crystal & symmetry & method & result \\
\hline
WICl2 & Cmcm & r2SCAN+U+rVV10 & largest site-resolved magnetic moment 1.85 Bohr magnetons; saturation magnetic polarisation J_s 0.00 T \\
NbVF7 & R3, rhombohedral & r2SCAN+U & ρ 3.85 g cm⁻³ \\
Cs4FeS2I2 & Immm & a learned potential, Reuss's bound at 300 K, on a structure that the potential relaxed and DFT didn't & K_R (300 K, MLIP) 10.1 GPa \\
LuFe2HfO6 & P21 & r2SCAN+U & ρ 8.27 g cm⁻³; decomposition energy (negative if stable) 57 meV atom⁻¹ \\